[LCBOP (force field)] C (carbon), 2D slab, in-plane uniaxial ε = +4.8%, ⊥ shortest lattice translation: min. optical phonon freq. at Γ (imag. as negative) = 831.3 1/cm
[DFT (PBE)] BaSnZr₂O₆ (Amm2, orthorhombic): min. optical phonon freq. at Γ (imag. as negative) = -84.59 1/cm, orientationally averaged electronic relative permittivity εr,∞ = 5.382
[DFT-LDA] BaFCl (F4̄3m, cubic): min. optical phonon freq. at Γ (imag. as negative) = 101.3 1/cm, orientationally averaged electronic relative permittivity εr,∞ = 2.796, isotropically averaged refractive index n(λ → ∞) = 1.672, optical anisotropy Δn (ne − no) = 0.000; vs lab value: BaFCl (tetragonal, P4/nmm): refractive index = 1.64 (single value)
[SevenNet-0 (machine-learned potential)] Sr₂MnO₃ (Immm, orthorhombic): min. optical phonon freq. at Γ (imag. as negative) = 71.34 1/cm
[SevenNet-l3i5 (machine-learned potential)] Pb2TiSiO6 (P4/mmm): min. optical phonon freq. at Γ (imag. as negative) = -282.2 1/cm
[AM05] BaS₂ (barium disulfide) (C2/c, monoclinic): min. optical phonon freq. at Γ (imag. as negative) = 66.58 1/cm
[PET-OMat-S (machine-learned potential)] CdZnTe₂ (R3m, rhombohedral), (0001) biaxial strain, ε = -3.6%: min. optical phonon freq. at Γ (imag. as negative) = 37.61 1/cm
[rigid-ion Morse (force field)] argutite (germanium oxide), (001) biaxial strain, ε = +0.8%: min. optical phonon freq. at Γ (imag. as negative) = 218.6 1/cm
[PET-OMAD-S (machine-learned potential)] ScNbS₃ (R3̄, rhombohedral): min. optical phonon freq. at Γ (imag. as negative) = -49.03 1/cm
[SevenNet-0 (machine-learned potential)] HgGeO₃ (C2/m, monoclinic) (remark: doubtful: it relaxed to a cell whose proportions differ from the given one's by over 8%): min. optical phonon freq. at Γ (imag. as negative) = -80.74 1/cm
[MACE-MPA-0 (machine-learned potential)] Pd4GeSi (P-6): min. optical phonon freq. at Γ (imag. as negative) = 38.54 1/cm
[SevenNet-0 (machine-learned potential)] Nb₃HfO₈ (C222, orthorhombic) (remark: doubtful: it relaxed to a cell whose proportions differ from the given one's by over 8%): min. optical phonon freq. at Γ (imag. as negative) = -112.4 1/cm
[DFT (PBE)] hexagonal hafnium diboride: min. optical phonon freq. at Γ (imag. as negative) = 437.2 1/cm
[DFT (PBE)] AgAlSSe (R3m, rhombohedral): min. optical phonon freq. at Γ (imag. as negative) = 48.36 1/cm
[DFT (PBE)] SiHfSe₄ (Cmmm, orthorhombic): min. optical phonon freq. at Γ (imag. as negative) = -86.02 1/cm
[MACE-MPA-0 (machine-learned potential)] YIn₃N₄ (R3̄m, rhombohedral): min. optical phonon freq. at Γ (imag. as negative) = 73.59 1/cm